* Si vacancy with added H near the interface of SiO2 on the polar faces of 4H-SiC, Si-face (0001) 4H-SiC under study at interface 1 with SiO2, defect depth 3.2 Å in the 4H-SiC: HSE06 (remark: one site in one model; a metastable level; the passivant doesn't stay bonded at the defect; the defect moves or rebonds away from this site; this method missed its lab check) (+3/+2) charge transition level above the VBM of 4H-SiC 0.50 eV